Within DFT (r2SCAN), MgHgS2 [Cm] is found to have a shortest Mg–S distance of 2.44 angstrom and a shortest Hg–S distance of 2.56 angstrom. cubic TiBaO₃ [Pm3̄m, cubic] was studied in DFT (r2SCAN), where its incompressibility equals 181 GPa. Measurements on TiBaO3 (Pm-3m) find a bulk modulus of 200 GPa (cubic perovskite). Within DFT (r2SCAN), LaSc5Ru4 [P4/mmm] is found to have a mean atomic volume of 19.2 Å³/atom. Within DFT (r2SCAN), YGa5 [Cmmm] is found to have a main component Vzz of the EFG tensor at Y of 0.92 ×10²¹ V/m² and an Y quadrupolar asymmetry parameter ηQ of 0.73. Fe₂Sc₂B₂C [C2/m, monoclinic] was studied in DFT (r2SCAN), where its maximum spin moment within an atomic sphere equals 0.26 Bohr magnetons. Within DFT (r2SCAN), recoil-free γ-ray resonance absorption by iridium-193 in Zn₄Ir [C2/c, monoclinic] is found to have an isomeric shift of iridium referred to Ir metal of -0.64 mm/s. Within hybrid DFT (HSE06), Am₂CuFrS₄ [Cmcm, orthorhombic] is found to have a calculated bandgap energy of 0.64 eV. Within r²SCAN+U, Am₃Cr₄CeO₁₂ [Pm, monoclinic] (remark: One compound that might be among its lowest competing phases, Ce5Am11O24 (structure by analogy, space group P1, with 40 atoms in its primitive cell), went uncalculated, so the energy above the hull may be too low) is found to have a distance to the convex hull of 0.0 meV per atom.